Ru(0001), with a quarter layer of O in hcp hollows (2×2), reacted HfCp2Me2 (split into C11H13Hf (on O) and CH3 (on Ru)), coverage 0.99 per nm² / r2SCAN on r2SCAN+rVV10 geometries (remark: other products may be lower) / work function with the adsorbate: 3.83 eV